First-principles data

1. gallium mononitride (GaN), Mg_Ga-Si_Ga pair, charge 0, atom: Mg with 4 N at 2.02 to 2.09 Å, part of the defect: PBEsol ΔSCF on r²SCAN geometries (remark: such values missed their lab check, which had only other elements; the frozen core may make Mg's shifts 10 to 20% too large) core-level Mg 2p binding-energy shift (relative to Mg on Ga's site at charge -1) 0.57 eV
2. monoclinic ZrO2 [P21/c], Mg on Zr's site next to Mg on Zr's site, charge -2, atom: Mg with 6 O at 2.06 to 2.34 Å, part of the defect: r²SCAN ΔSCF (remark: such values missed their lab check, which had only other elements; the frozen core may make Mg's shifts 10 to 20% too large) core-level Mg 2p binding-energy shift (relative to Mg on Zr's site at charge -2) 0.09 eV, initial-state part of the Mg 2p shift (relative to Mg on Zr's site at charge -2) 0.12 eV, final-state (screening) part of the Mg 2p shift (relative to Mg on Zr's site at charge -2) -0.03 eV